compound	system	functional	remark	result
polar orthorhombic (Pca21) ZrO2 with Be on 3.12% of the cation sites and compensating vacancies on 1.56% of the O sites	(111) film at 0% biaxial strain, one quasi-random Zr31BeO63 cell	r2SCAN+rVV10	-	mean Born effective charge of Be 1.99 e; mean Born effective charge of Zr 5.36 e; mean Born effective charge of O -2.67 e
tetragonal (P42/nmc) HfO2 with Be on 9.38% of the cation sites and compensating vacancies on 4.69% of the O sites	stress-free, one quasi-random Hf29Be3O61 cell	r2SCAN+rVV10	the tetragonal cell is distorted, and is tetragonal only on average	mean Born effective charge of Be 1.96 e; mean Born effective charge of Hf 5.10 e; mean Born effective charge of O -2.52 e